Calculated properties

- rhombohedral Y2ScBiO6 (R3): SevenNet-0 (machine-learned potential) (remark: without LO-TO splitting) highest phonon wavenumber at q = 0 (without LO–TO splitting) 557 cm^-1
- wurtzite AlP (P63mc), -1% uniaxial strain along [1-100]: DFT (PBEsol) lowest ω_opt(Γ) (< 0 if imaginary) 97.89 cm^-1, average electronic part of the relative permittivity 8.392, orientationally averaged refractive index in the long-wavelength limit 2.897; vs observed: unstrained AlP (F-43m): electronic permittivity = 7.54; unstrained AlP (zincblende, F-43m): refractive index = 3 (at 500 nm)
- TiBiFe2O6 (R3), -1% biaxial strain in the (11-20) plane: DFT (PBEsol) magnetization M 0.01 μB/atom
- orthorhombic TaNbRu2Co2 (Imm2), -1% [010] uniaxial strain: DFT (PBEsol) average DOS within approximately ±0.2 eV of the Fermi level 1.344 states/eV per atom, ΔE vs. the undeformed cell 1.345 meV atom⁻¹, uniaxial stress σ (positive in tension) -2.970 GPa
- SnSb2Se2Te2 (R-3m), +1.6% biaxial strain in the (0001) plane: DFT (r2SCAN) (0001) out-of-plane strain -1.964 %
- NbCrN2 (P4/mmm): DFT (PBEsol) atomic volume 9.7 Å³ per atom
- rhombohedral Mg2AsBr (R-3m), (10-10) in-plane biaxial strain of +0.5%: DFT (PBE) calculated band-gap energy 0.63 eV
- low quartz (SiO2), (0001) in-plane biaxial strain of -2%: DFT (PBE) ΔE vs. the undeformed cell 3.346 meV atom⁻¹, half-trace of the in-plane stress tensor (compression negative) -1.687 GPa